At the DFT (r2SCAN) level, an In atom (neighbours O at 2.13, 2.18, 2.19, 2.21 and 2.22 Å; nearest metal Zn at 3.12 Å; 2.1 Å from the defect) at an O vacancy (charge +1; the missing O was bonded to 1 In, 1 Ga and 2 Zn; nearest metals Ga at 1.8 Å, In at 2.1 Å, Zn at 2.3 Å, Zn at 2.5 Å and In at 3.6 Å) in amorphous phase of InGaZnO₄ (270 K/ps quench) (remark: a learned potential made the glass; this form is never the stable one in HSE06) shows a net s spin on the atom (in its PAW sphere) of 0.023 electrons, a net p spin on the atom (in its PAW sphere) of 0.024 electrons and a net d spin on the atom (in its PAW sphere) of 0.010 electrons.